{"compound": "AlTe", "space_group": "R-3m, #166", "system": "(0001)-plane biaxial strain: -0.75%", "method": "PBEsol+D3", "volume [Å³ per atom]": 29.6}
{"compound": "NbAsS", "space_group": "Immm, #71", "method": "HISS", "remark": "doubtful: it relaxed to a cell whose proportions differ from the given one's by over 8%", "density of states within about 0.2 eV of the Fermi level [states/eV per atom]": 0.102}
{"compound": "Y2TeSeF2", "space_group": "C2/m, #12", "system": "(010)-plane biaxial strain: -0.5%", "method": "GGA-PBEsol", "energy relative to the unstrained cell [meV/atom]": 0.469, "mean in-plane stress, positive in tension [GPa]": -0.686}
{"compound": "AlB3N4", "space_group": "P-43m, #215", "system": "ε = +3% along [111], all other strain components zero", "method": "GFN1-xTB (tight binding)", "energy relative to the unstrained cell [meV/atom]": 10.78, "uniaxial stress, positive in tension [GPa]": 15.36}
{"compound": "ordered YCuGe0.5Sn0.5", "space_group": "P3m1, #156", "method": "r²SCAN", "remark": "doubtful", "resistivity at 300 K [μΩ cm]": 32.8}
{"compound": "Al5Ru3", "space_group": "P4mm, #99", "method": "r2SCAN+SOC", "density of states within about 0.2 eV of the Fermi level [states/eV per atom]": 0.562}
{"compound": "SrMgNF", "space_group": "R3m, #160", "method": "HSEsol", "theoretical band gap [eV]": 2.33}
{"compound": "NbLuO4", "space_group": "Cmcm, #63", "method": "SevenNet-0 (machine-learned potential)", "remark": "without LO-TO splitting", "top optical phonon [cm⁻¹]": 871}
{"compound": "InNbHf2C", "space_group": "P4/mmm, #123", "method": "rev-vdW-DF2", "remark": "doubtful: it includes the strain energy of another functional's geometry", "energy of formation [eV per atom]": -0.43}
{"compound": "InSc6YN8", "space_group": "Cmmm, #65", "method": "r²SCAN", "mean electron mass [electron masses]": 0.31}
{"compound": "BiCuSrTe3", "space_group": "P2_1/m, #11", "method": "r²SCAN", "mean electron mass [electron masses]": 0.23}
{"compound": "4H-SiC", "system": "(11-20)-plane biaxial strain: -1%", "method": "HSE", "theoretical smallest direct gap [eV]": 4.408, "experiment": "unstrained SiC (3C, F-43m): smallest direct gap 6.0 eV (298 K)"}
{"compound": "NbNi6Si", "space_group": "P-6m2", "method": "SevenNet-l3i5 (machine-learned potential)", "lowest optical phonon at the zone centre (negative if imaginary) [cm⁻¹]": 69.21}
{"compound": "Cu2MgGeSe4", "space_group": "I-42m, #121", "system": "ε_[001] = +3%, uniaxial", "method": "revPBE0", "theoretical smallest direct gap [eV]": 1.832}
{"compound": "Cu2SiSe3", "space_group": "Imm2, #44", "system": "P = 2 GPa", "method": "GGA-PBEsol", "lowest optical phonon at the zone centre (negative if imaginary) [cm⁻¹]": 48.17}
{"compound": "AlZn3ScO6", "space_group": "R3m, #160", "method": "LDA", "volume [Å³ per atom]": 10.9}
{"compound": "Ga3PdSr", "space_group": "I4mm, #107", "method": "PET-OMat-S (machine-learned potential)", "bulk modulus [GPa]": 62}
{"compound": "Ag2La2O5", "space_group": "C2/m, #12", "system": "P = 8 GPa", "method": "r²SCAN", "remark": "without LO-TO splitting", "top optical phonon [cm⁻¹]": 572}
{"compound": "SnInY6C2", "space_group": "Fm-3m, #225", "method": "LDA", "density of states within about 0.2 eV of the Fermi level [states/eV per atom]": 0.296}
{"compound": "InKSe2", "space_group": "I-4m2, #119", "method": "GGA-PBEsol", "elastic Debye temperature [K]": 184.7}
{"compound": "SmRh3C", "space_group": "Pm-3m", "method": "WC", "net moment [μB per atom]": 1.04}
{"compound": "CoRuPd2Si2", "space_group": "P-4m2", "method": "r²SCAN", "volume [Å³ per atom]": 13.6}
{"compound": "TiV2SiC4", "space_group": "P3m1, #156", "method": "PET-OMAD-S (machine-learned potential)", "energy of formation [eV per atom]": 0.01}
{"compound": "Sn3GaSr", "space_group": "I4mm, #107", "method": "r²SCAN", "lowest optical phonon at the zone centre (negative if imaginary) [cm⁻¹]": 45.36}